Computed values

DFT-PBEsol predicts that ordered Na0.75Li0.25H (Pm-3m, No. 221) has a mean electronic relative permittivity of 3.411, a long-wavelength refractive index (mean over directions) of 1.847 and a birefringence (extraordinary less ordinary index) of 0.000.
DFT-PBE gives ordered Rb2Se0.75S0.25 (Pm-3m, No. 221) a mean electronic relative permittivity of 3.302, a long-wavelength refractive index (mean over directions) of 1.817 and a birefringence (extraordinary less ordinary index) of 0.000.